[HSE06] CoMnS2 (space group I-42d): theoretical minimum direct band gap = 2.72 eV
[r2SCAN] Ir5Cu3Ga12 (space group P3m1), no spin: heat of formation = -0.37 eV per atom
[r2SCAN] spinel zinc thioaluminate: bulk modulus B_0 = 95 GPa
[HSE06] orthorhombic Li2AgI3 (space group Cmc21): theoretical energy gap = 3.69 eV
[r2SCAN] tetragonal CoZr2GeTe2 (space group P-4m2): net spin moment = 0.00 μB per atom
[r2SCAN] cubic LiAlC (space group F-43m), (110) face: surface formation energy = 1.61 J/m^2
[r2SCAN+rVV10] orthorhombic arsenic monosulfide (space group Pbcn), (021) face (remark: may be polar): surface formation energy = 0.36 J/m^2
[r2SCAN] Zn11SnTe8Se4 (space group P1): shear modulus of elasticity = 20 GPa, elastic modulus (E) = 53 GPa
[r2SCANh] monoclinic Ga19Sn5SbO40 (space group Cm): atomic volume = 11.7 Å3/atom
[r2SCAN] trigonal HgRh2S4 (space group P-3m1): theoretical minimum direct band gap = 0.19 eV
[HSEsol] monoclinic Sr2CaMg4Be2N6 (space group Cm): theoretical minimum direct band gap = 2.84 eV, theoretical E_g (with SOC) = 2.77 eV, mass density = 3.36 g/cm^3, energy above the lowest-energy combination of other phases = 137 meV atom⁻¹
[r2SCAN] orthorhombic YTaN2 (space group Pnma), (014) face: work function = 3.48 eV